the learned potential PET-MAD (on structures that it relaxed and DFT didn't) gives antifluorite Na2S (ion: Na, by: vacancy) an E_m for Na vacancy migration (ML potential) of 0.27 eV and a Na vacancy migration barrier for 3D diffusion (machine-learning potential) of 0.27 eV.

the learned potential PET-MAD (on structures that it relaxed and DFT didn't) predicts that O3-type CoNaO2 (ion: Na, by: vacancy) has an E_m for Na vacancy migration (ML potential) of 0.85 eV.

the learned potential PET-MAD (on structures that it relaxed and DFT didn't) predicts that Na2SO4-V (ion: Na, by: vacancy) has an E_m for Na vacancy migration (ML potential) of 0.10 eV and a Na vacancy migration barrier for 3D diffusion (machine-learning potential) of 0.83 eV.